Within r²SCAN+D4, trigonal Sr3Bi2 (space group #164) (remark: doubtful: it includes the strain energy of another functional's geometry) is found to have an E_f of -1.1 eV/atom.
hexagonal AgIn2 (space group #194) was studied in MACE-MPA-0 (machine-learned potential), where its E_f equals 0.0 eV/atom.
trigonal In2Au2Ag (space group #164) was studied in MACE-MPA-0 (machine-learned potential), where its E_f equals -0.2 eV/atom.
KMg4Sb3 (space group R-3m) was studied in r2SCAN, where its E_f equals -0.6 eV/atom.
Al2CS (space group I-42d) was studied in LDA, where its E_f equals -0.7 eV/atom.
Within vdW-DF-cx, CdZn4Te5 (space group R3m) is found to have an E_f of -0.4 eV/atom.
Within PBEsol, orthorhombic Na2BeS2 (space group #72) is found to have an E_f of -1.1 eV/atom.
Within LAK, tetragonal La2W4Pb2SiGeC2 (space group #107) (remark: doubtful: it includes the strain energy of another functional's geometry) is found to have an E_f of 0.0 eV/atom.
Within PET-MAD-S 1.6+D3(BJ) (machine-learned potential), rhombohedral CsAg2RhF6 (space group #148) is found to have an E_f of -1.8 eV/atom.
Within PBEsol, trigonal RbKCd2Sb2 (space group #164) is found to have an E_f of -0.4 eV/atom.
orthorhombic Cu3SbS2Te2 (space group #35) was studied in r2SCAN, where its E_f equals 0.0 eV/atom.
Within optB88-vdW, Mg4IrAuIn2 (space group P-6m2) (remark: doubtful: it includes the strain energy of another functional's geometry) is found to have an E_f of -0.4 eV/atom.
orthorhombic Hf2Nb2N3 (space group #44) was studied in r2SCAN, where its E_f equals -1.4 eV/atom.
Within RPA@r²SCAN, tetragonal CaSnS2 (space group #123) is found to have an E_f of -1.5 eV/atom.
orthorhombic Cd2PbZnSTe3 (space group #38) was studied in PET-OMat-S (machine-learned potential), where its E_f equals -0.3 eV/atom.
AuPd2In (space group P4/mmm) was studied in PET-OMAD-S (machine-learned potential), where its E_f equals -0.4 eV/atom.